Computed values

[DFT-PBE] orthorhombic Cd1 S2 Se1 Zn2(100) surface (Imm2), 8.0 Å film: surface energy γ = 0.32 J/m^2
[DFT-PBEsol] L21 MnNi2Sb(110) surface, 6.3 Å film: net magnetic moment μ = 1.06 μB/atom
[LDA (VWN)] Ag, slab model of the (10-10) surface, about 7 Å thick (remark: doubtful): D(E) averaged from about 0.2 eV below to about 0.2 eV above E_F = 0.267 states/eV per atom
[optB88-vdW] S1 Sr1, slab model of the (110) surface, about 8 Å thick: electron affinity χ = 2.26 eV
[SevenNet-0 (machine-learned potential)] stishovite (SiO2) (P42/mnm): formation energy per atom = -2.65 eV atom⁻¹ [experimental value: formation enthalpy = -874.4 kJ/mol (stishovite, 298 K)]
[DFT-PBEsol] RuNi (P4/mmm): D(E) averaged from about 0.2 eV below to about 0.2 eV above E_F = 1.433 states/eV per atom, avg. Fermi velocity v_F = 3.563 10⁵ m/s
[HSE06@PBE] In2Al3P5 (Imm2), (100) surface, 8.0 Å film: calculated band gap E_g = 2.12 eV
[PET-OMat-S (machine-learned potential)] orthorhombic Fe1 Ni1(001) surface (Pmma), 4.3 Å film: surface energy γ = 2.06 J/m^2
[PET-MAD-S 1.6 (machine-learned potential)] trigonal Rh1 Ru2 (P-3m1): cell volume per atom = 13.6 Å^3/atom
[WC] orthorhombic ordered PtGe0.5Si0.5 (Pmn21), Ge-site Ga, 25% Ga: D(E) averaged from about 0.4 eV below to about 0.4 eV above E_F = 0.243 states/eV per atom
[DFT-r2SCAN] rhombohedral Ag1 F2 H1 (R-3m): calculated min. direct gap = 2.015 eV
[DFT-PBEsol] Sc4InN5 (C2/m), (100) surface, 4.6 Å film: E_vac − E_F = 3.66 eV
[HSE06@PBE] zincblende CdTe(110) surface, 11.7 Å film: electron affinity χ = 3.83 eV [experimental value: CdTe (F-43m): electron affinity = 4.5 eV (300 K)]
[SevenNet-0 (machine-learned potential)] tetragonal La1 O8 Si2 Ta1 (I-4m2): G_Hill = 60.46 GPa, VRH-averaged elastic modulus E = 163.3 GPa, c11 = 319.9 GPa, c12 = 67.95 GPa, c13 = 124.9 GPa, c33 = 388.5 GPa
[optB88-vdW] antimonselite (Sb2Se3), nanosheet, 1 layer: electron affinity χ = 4.56 eV [experimental value: Sb2Se3 (Pnma): electron affinity = 4.15 eV]
[rVV10] MgSiTe3 (R3m): cell volume per atom = 28.4 Å^3/atom